DFT results

Crystal  Symmetry  System  Functional  Remark  Result
tetragonal ordered Hf₀.₅Zr₀.₅O₂  I4̄m2, #119  +1.5% biaxial strain in the (001) plane  vdW-DF-C09  -  energy difference ΔE with respect to the unstrained lattice 5.145 meV atom⁻¹; average in-plane stress (tensile positive) 3.939 GPa
cubic WN (tungsten mononitride)  Pm3̄m, #221  -  r2SCAN  -  near-Fermi-level density of states (DOS, window half-width ≈ 0.2 eV) 0.257 states/eV per atom; orientationally averaged unscreened plasma frequency 5.527 eV; ρ_0λ averaged over transport directions 11.75 10⁻¹⁶ Ω m²
Ta2VN3  Amm2  -  SevenNet-0 (machine-learned potential)  -  atomic volume 10 A^3/atom
Tl3TeCl  C2/m  -  HSE06  -  calculated bandgap 0.9 eV
tetragonal RuSrP  P4/nmm, #129  -0.8% biaxial strain in the (001) plane  SevenNet-0 (machine-learned potential)  -  energy difference ΔE with respect to the unstrained lattice 1.787 meV atom⁻¹; average in-plane stress (tensile positive) -1.431 GPa
orthorhombic AuF₂ (gold difluoride)  Cmce, #64  -1% uniaxial strain along [001]  r2SCAN+D3(BJ)  -  a-axis length 5.974 Å; lattice constant b 5.909 Å; unit cell dimension c 5.149 Å; crystallographic density D_x 8.585 g/cm^3; mean nearest-neighbour distance 2.088 Å; shortest F nearest-neighbour distance 2.088 Å
rhombohedral SnHg₄S₄Te  R3m, #160  -  HSE06  -  atomic volume 23 A^3/atom
Zr3Rh2AuAl3  P-62m  -  SCAN  -  atomic volume 17 A^3/atom
triclinic SAt  P1̄, #2  -  LDA  doubtful: it relaxed to a cell whose proportions differ from the given one's by over 8%  lowest Γ-point phonon frequency excluding acoustic modes (imaginary reported as negative) 45.57 1/cm
Ba4As2HBr  R-3m  +3% biaxial strain in the (0001) plane  r2SCAN  -  low-frequency dielectric constant 20
tetragonal AlGaSc₂N₄  P4/mmm, #123  at 7.5 GPa  HSE06  -  calculated E_g^dir 1.886 eV
thortveitite-type Sc2Ge2O7  C2/m  -  HSE06  without LO-TO splitting  highest phonon wavenumber at q = 0 (without LO–TO splitting) 1040 1/cm
In2GaAlP3As  Cm  on the lattice of In2GaAlP3Sb  PBE0  -  calculated bandgap 2.0 eV
rhombohedral In₆Si₅  R3̄c, #167  -  revPBE0  -  atomic volume 24 A^3/atom
orthorhombic Pd₅Co  Cmmm, #65  -  HSE06  -  calculated bandgap 0.0 eV
monoclinic AlB₅P₅As  Pm, #6  -1% uniaxial strain along [010]  HSE06  doubtful  calculated bandgap 0.4 eV
cubic Hf₃TaC₄  Pm3̄m, #221  -  r2SCAN  -  crystallographic density D_x 13.14 g/cm^3; mean nearest-neighbour distance 2.294 Å; a-axis length 4.589 Å; Hf-site bond length averaged over the 6 nearest neighbours 2.294 Å
MgV2S6  C2/m  -  r2SCAN  -  m_e* 1.19 m_e
orthorhombic AlIn₄P₄Sb  Imm2, #44  +0.75% uniaxial strain along [010]  GFN1-xTB (tight binding)  -  energy difference ΔE with respect to the unstrained lattice 0.272 meV atom⁻¹; applied uniaxial stress (σ > 0 for tension) 0.438 GPa
cubic ordered SrSe₀.₇₅S₀.₂₅  Pm3̄m, #221  -  OFR2  -  m_e* 0.39 m_e
tetragonal Sc₂Te  P4/nmm, #129  -  PBEsol  -  crystallographic density D_x 4.918 g/cm^3; mean nearest-neighbour distance 2.912 Å; a-axis length 3.916 Å; unit cell dimension c 9.579 Å; Te-site bond length averaged over the 6 nearest neighbours 2.975 Å
rhombohedral Al₄Ga₃N₇  R3m, #160  -  PBEsol  -  B_0 196 GPa
L12 TaRh3  Pm-3m  -  PBEsol  without LO-TO splitting  highest phonon wavenumber at q = 0 (without LO–TO splitting) 229 1/cm
monoclinic YInSc₂N₄  C2/m, #12  -  HSE06  -  calculated bandgap 2.0 eV
monoclinic Au₂SbSe  Cm, #8  -  N12  -  near-Fermi-level density of states (DOS, window half-width ≈ 0.4 eV) 0.382 states/eV per atom
orthorhombic InMg₃Ni₂Rh₂  Fmmm, #69  -  MS-PBEl  -  near-Fermi-level density of states (DOS, window half-width ≈ 0.2 eV) 0.235 states/eV per atom
tetragonal SnCdNa₂Te₄  I4̄, #82  on the lattice of Na2ZnSnTe4  HSE06  -  calculated E_g^dir 2.024 eV
tetragonal NbRb₂SeBrCl₄  I4mm, #107  -  r2SCAN  doubtful  m_e* 2.14 m_e
CrB-type molybdenum monoboride  -  +0.5% biaxial strain in the (010) plane  r2SCAN  without LO-TO splitting  highest phonon wavenumber at q = 0 (without LO–TO splitting) 680 1/cm
hexagonal NiRh₃Mo₂  P6̄m2, #187  -  r2SCAN  -  near-Fermi-level density of states (DOS, window half-width ≈ 0.2 eV) 0.858 states/eV per atom; spin polarisation in the vicinity of the Fermi level -21.70 %; maximum spin magnetic moment on a single atom 0.784 μB
ScFClI  R3m  -  rVV10  doubtful  hole conductivity effective mass (directional harmonic mean) 0.574 m_e
tetragonal NbHf₂Si  P4/mmm, #123  -  LDA  -  atomic volume 18 A^3/atom